{"formula": "V48Ga15BC15O(100) surface", "sg": "No. 1", "xc": "r2SCAN", "E_surf [J/m^2]": 2.65}
{"formula": "CdGe3S4", "sg": "No. 166", "xc": "r2SCAN+rVV10", "net magnetic moment μ [μB per atom]": 0.00}
{"formula": "Mg13Cd4Al12(110) surface", "sg": "No. 217", "xc": "r2SCAN", "E_surf [J/m^2]": 0.71}
{"formula": "Cs6Hg3F2", "sg": "No. 127", "xc": "r2SCAN+rVV10", "ρ_calc [g/cm3]": 5.40, "formation energy with respect to competing phases [meV/atom]": 144, "atomization energy per atom [eV/atom]": 1.84, "D(E_F) [per eV per atom]": 0.56}
{"formula": "Sr7Ge2Te3", "sg": "No. 12", "xc": "HSE06", "calculated band-gap energy [eV]": 0.46}
{"formula": "RbScZr2O2N2", "sg": "P63mc", "xc": "r2SCAN", "shear modulus [GPa]": 95, "elastic modulus [GPa]": 238}
{"formula": "BeAu2O4(001) surface", "sg": "No. 129", "xc": "band alignment in G0W0 (on r2SCAN's bands)", "IP (G0W0) [eV]": 9.38, "G0W0 electron affinity of the most stable surface [eV]": 6.23}
{"formula": "Ni4AlCrTi9O25", "sg": "P21", "xc": "r2SCAN+U", "K_0 [GPa]": 184}
{"formula": "GdW3(N3)24(01-11) surface", "sg": "No. 143", "xc": "r2SCAN+rVV10", "remark": "perhaps lowered by a distortion", "E_surf [J/m^2]": 0.13}
{"formula": "Na2Ba4(O2)5", "sg": "C2/m", "xc": "HSE06", "calculated min. direct gap [eV]": 4.03, "bandgap calculated with spin–orbit coupling (SOC) [eV]": 4.03}
{"formula": "PtAlSn", "sg": "No. 216", "xc": "PBEsol", "formation energy [eV/atom]": -0.66}
{"formula": "L12 VPt3", "xc": "r2SCAN", "K_0 [GPa]": 251}
{"formula": "Ti7V8BO28", "sg": "P1", "xc": "r2SCAN+U", "remark": "the magnetic order is undecided", "net magnetic moment μ [μB per atom]": 0.16}
{"formula": "Ba2Pb6La4V5S22", "sg": "No. 2", "xc": "r2SCAN+rVV10", "volume per atom [A^3/atom]": 23.2}
{"formula": "BaLa2Sn2Se(001) surface", "sg": "No. 59", "xc": "r2SCAN+rVV10", "E_surf [J/m^2]": 0.46}
{"formula": "rock-salt BaTe", "lab value": "formation enthalpy = -269.6 kJ/mol", "xc": "r2SCAN+rVV10", "formation energy [eV/atom]": -2.11}